{"compound": "amorphous InGaZnO4 of low density (5.53 g/cm³)", "system": "Ga atom (bonded to 4 O; 2.74 Å from the defect) at interstitial H (charge -1; as a hydroxyl; nearest metals Ga at 2.4 Å, In at 2.6 Å, In at 2.7 Å, Ga at 2.7 Å and Ga at 2.9 Å)", "method": "DFT (r2SCAN)", "remark": "such values missed their lab check; a learned potential made the glass; metals trap two of the electrons, and in HSE06 such forms are almost never as stable as charge +1; the sign means little, as η is near 1", "⁷¹Ga quadrupole coupling constant (C_Q) [MHz]": 13.2, "electric field gradient asymmetry parameter": 0.95}
{"compound": "amorphous 1:3:2 indium-gallium-zinc oxide", "system": "Ga atom (bonded to 4 O; 3.05 Å from the defect) at an O vacancy (charge 0; the missing O was bonded to 1 In, 1 Ga and 1 Zn; nearest metals Zn at 1.5 Å, Ga at 1.6 Å, In at 2.5 Å, Ga at 3.1 Å and Ga at 3.1 Å)", "method": "HSE06 on r²SCAN geometries", "remark": "such values missed their lab check; a learned potential made the glass", "⁷¹Ga quadrupole coupling constant (C_Q) [MHz]": 17.9}
{"compound": "amorphous-phase Ga2O3", "system": "Ga atom (bonded to 4 O at 1.83 to 1.85 Å), quenched sample no. 2, free of defects", "method": "r²SCAN with semicore states", "remark": "such values missed their lab check; a learned potential made the glass", "⁷¹Ga quadrupole coupling constant (C_Q) [MHz]": 13.7}
{"compound": "amorphous 2:1:1 indium-gallium-zinc oxide", "system": "Ga atom (bonded to 5 O; 1.96 Å from the defect) at an O vacancy (charge +2; the missing O was bonded to 1 In, 1 Ga and 2 Zn; nearest metals Zn at 1.9 Å, Ga at 2.0 Å, In at 2.0 Å, Zn at 2.7 Å and Zn at 3.7 Å)", "method": "HSE06 on r²SCAN geometries", "remark": "such values missed their lab check; a learned potential made the glass; includes a lasting rearrangement of the glass", "⁷¹Ga quadrupole coupling constant (C_Q) [MHz]": 27.8}
{"compound": "non-crystalline In-Ga oxide of metal composition In:Ga = 1:1", "system": "Ga atom (bonded to 4 O; 3.24 Å from the defect) at interstitial H (charge -1; as H on metal; nearest metals Ga at 1.6 Å, Ga at 2.5 Å, Ga at 2.5 Å, In at 2.9 Å and Ga at 3.2 Å)", "method": "HSE06 on r²SCAN geometries", "remark": "such values missed their lab check; a learned potential made the glass; usually not the lowest form at this charge; the sign means little, as η is near 1", "⁷¹Ga quadrupole coupling constant (C_Q) [MHz]": 31.9}
{"compound": "amorphous 4:1:1 indium-gallium-zinc oxide", "system": "Ga atom (bonded to 6 O at 1.94 to 2.15 Å), quenched sample no. 4, free of defects", "method": "LAK on r²SCAN geometries", "remark": "such values missed their lab check; a learned potential made the glass", "⁷¹Ga quadrupole coupling constant (C_Q) [MHz]": 13.9}
{"compound": "amorphous 3:1:2 indium-gallium-zinc oxide", "system": "Ga atom (bonded to 4 O; 3.35 Å from the defect) at an O vacancy holding one H (charge +1; as H on metal; the missing O was bonded to 4 In; nearest metals In at 2.1 Å, In at 2.3 Å, In at 2.3 Å, In at 2.5 Å and Ga at 3.5 Å)", "method": "DFT (r2SCAN)", "remark": "such values missed their lab check; a learned potential made the glass", "⁷¹Ga quadrupole coupling constant (C_Q) [MHz]": 18.5, "electric field gradient asymmetry parameter": 0.52}
{"compound": "amorphous 2:2:1 indium-gallium-zinc oxide", "system": "Ga atom (bonded to 4 O at 1.79 to 1.94 Å), quenched sample no. 1, free of defects", "method": "r²SCAN with semicore states", "remark": "such values missed their lab check; a learned potential made the glass", "⁷¹Ga quadrupole coupling constant (C_Q) [MHz]": 23.1}
{"compound": "non-crystalline In-Ga oxide of metal composition In:Ga = 1:5", "system": "Ga atom (bonded to 5 O at 1.91 to 1.98 Å), quenched sample no. 2, free of defects", "method": "r²SCAN with semicore states", "remark": "such values missed their lab check; a learned potential made the glass", "⁷¹Ga quadrupole coupling constant (C_Q) [MHz]": 27.1}
{"compound": "amorphous In-Ga-Zn oxide (In:Ga:Zn = 1:3:6)", "system": "Ga atom (bonded to 4 O at 1.82 to 1.91 Å), defect-free, quenched sample 1", "method": "r²SCAN with semicore states", "remark": "such values missed their lab check; a learned potential made the glass", "⁷¹Ga quadrupole coupling constant (C_Q) [MHz]": 12.6}
{"compound": "non-crystalline Ga-Zn oxide of metal composition Ga:Zn = 5:1", "system": "Ga atom (bonded to 4 O; 3.39 Å from the defect) at interstitial H (charge +1; as a hydroxyl; nearest metals Ga at 2.4 Å, Ga at 2.6 Å, Ga at 2.6 Å, Ga at 2.8 Å and Ga at 3.4 Å)", "method": "HSE06 on r²SCAN geometries", "remark": "such values missed their lab check; a learned potential made the glass; includes a lasting rearrangement of the glass", "⁷¹Ga quadrupole coupling constant (C_Q) [MHz]": -10.9}
{"compound": "amorphous 2:3:1 indium-gallium-zinc oxide", "system": "Ga atom (bonded to 4 O; 3.00 Å from the defect) at an O vacancy holding two H (charge 0; as two H on metals; the missing O was bonded to 1 In and 2 Ga; nearest metals Ga at 1.8 Å, In at 2.1 Å, Ga at 2.5 Å, Zn at 3.3 Å and Ga at 3.4 Å)", "method": "LAK on r²SCAN geometries", "remark": "such values missed their lab check; a learned potential made the glass", "⁷¹Ga quadrupole coupling constant (C_Q) [MHz]": -22.2}
{"compound": "non-crystalline Ga-Zn oxide of metal composition Ga:Zn = 1:1", "system": "Ga atom (bonded to 4 O; 3.79 Å from the defect) at an O vacancy (charge 0; the missing O was bonded to 2 Ga and 1 Zn; nearest metals Zn at 1.6 Å, Ga at 1.6 Å, Ga at 2.7 Å, Zn at 3.7 Å and Ga at 3.7 Å)", "method": "LAK on r²SCAN geometries", "remark": "such values missed their lab check; a learned potential made the glass", "⁷¹Ga quadrupole coupling constant (C_Q) [MHz]": 12.4}
{"compound": "non-crystalline In-Ga oxide of metal composition In:Ga = 1:2", "system": "Ga atom (bonded to 4 O; 3.97 Å from the defect) at an O vacancy (charge +2; the missing O was bonded to 4 Ga; nearest metals Ga at 2.1 Å, Ga at 2.1 Å, Ga at 2.1 Å, Ga at 2.2 Å and Ga at 3.3 Å)", "method": "DFT (r2SCAN)", "remark": "such values missed their lab check; a learned potential made the glass", "⁷¹Ga quadrupole coupling constant (C_Q) [MHz]": -11.9, "electric field gradient asymmetry parameter": 0.57}
{"compound": "amorphous 1:1:2 indium-gallium-zinc oxide", "system": "Ga atom (bonded to 4 O at 1.82 to 1.88 Å), quenched sample no. 3, free of defects", "method": "HSE06 on r²SCAN geometries", "remark": "such values missed their lab check; a learned potential made the glass", "⁷¹Ga quadrupole coupling constant (C_Q) [MHz]": -9.2}
{"compound": "amorphous 1:2:1 indium-gallium-zinc oxide", "system": "Ga atom (bonded to 4 O and 1 H; to 4 O without the defect; 2.06 Å from the defect) at an O vacancy holding two H (charge +2; as one H on metal and a hydroxyl; the missing O was bonded to 2 In, 1 Ga and 1 Zn; nearest metals Zn at 2.0 Å, Ga at 2.1 Å, In at 2.5 Å, In at 2.9 Å and Ga at 3.2 Å)", "method": "LAK on r²SCAN geometries", "remark": "such values missed their lab check; a learned potential made the glass", "⁷¹Ga quadrupole coupling constant (C_Q) [MHz]": -14.2}
{"compound": "amorphous 1:4:1 indium-gallium-zinc oxide", "system": "Ga atom (bonded to 4 O; 2.42 Å from the defect) (the higher in coupling of 2 such) at interstitial H (charge -1; as a hydroxyl; nearest metals Ga at 2.4 Å, Ga at 2.4 Å, Ga at 2.4 Å, Ga at 2.5 Å and Ga at 2.8 Å)", "method": "HSE06 on r²SCAN geometries", "remark": "such values missed their lab check; a learned potential made the glass; it may ionize in a larger cell; metals trap two of the electrons, and in HSE06 such forms are almost never as stable as charge +1", "⁷¹Ga quadrupole coupling constant (C_Q) [MHz]": 6.5}
{"compound": "amorphous 10:1:1 indium-gallium-zinc oxide", "system": "Ga atom (bonded to 4 O at 1.80 to 1.88 Å) (the lower in coupling of 2 such), quenched sample no. 4, free of defects", "method": "HSE06 on r²SCAN geometries", "remark": "such values missed their lab check; a learned potential made the glass", "⁷¹Ga quadrupole coupling constant (C_Q) [MHz]": -14.7}
{"compound": "amorphous In-Ga-Zn oxide (In:Ga:Zn = 4:2:3)", "system": "Ga atom (bonded to 4 O; to 5 O without the defect; 2.11 Å from the defect) at an O vacancy (charge +2; the missing O was bonded to 2 In, 1 Ga and 1 Zn; nearest metals Ga at 2.1 Å, In at 2.4 Å, In at 2.5 Å, Zn at 2.7 Å and In at 3.0 Å)", "method": "LAK on r²SCAN geometries", "remark": "such values missed their lab check; a learned potential made the glass", "⁷¹Ga quadrupole coupling constant (C_Q) [MHz]": 18.2}
{"compound": "amorphous Ga-Zn oxide (Ga:Zn = 1:2)", "system": "Ga atom (bonded to 4 O; 3.49 Å from the defect) at an O vacancy holding one H (charge +1; as H on metal; the missing O was bonded to 1 Ga and 3 Zn; nearest metals Ga at 1.8 Å, Zn at 1.9 Å, Zn at 2.4 Å, Zn at 3.0 Å and Zn at 3.2 Å)", "method": "LAK on r²SCAN geometries", "remark": "such values missed their lab check; a learned potential made the glass", "⁷¹Ga quadrupole coupling constant (C_Q) [MHz]": 21.0}